1. dication [Ti(C₂H₃O₂)(H₂O)₅]²⁺ in water, pentagonal bipyramidal, doublet, ligand bound by 2 carboxyl O; ligand, in any protonation state: acetate: ωB97M-V/SMD//B3LYP-D4 with no outer waters net atomic charge of titanium from intrinsic atomic orbitals 1.46 e, summed intrinsic-atomic-orbital charge over the acetate ligand -0.50 e, mean IAO charge of the aqua ligands 0.21 e, IAO charge on the most positive H 0.447 e, spin density condensed to the titanium atom 0.99